AlMn in Pm3̄m, cubic
functional: DFT (r2SCAN)
density of electronic states g(E) within roughly 0.2 eV on either side of the Fermi level: 0.510 states/eV per atom
average band velocity magnitude at EF: 5.665 10⁵ m/s
spin polarisation of the electronic states near the Fermi level: -35.63 %
maximum local spin moment: 3.184 μB
expt.: AlMn (τ, P4/mmm): ordered moment = 1.94 μB (for Mn)

ZnPt₅ in P4/mmm, tetragonal
functional: hybrid DFT (HSE06)
mean atomic volume: 14.8 Å^3/atom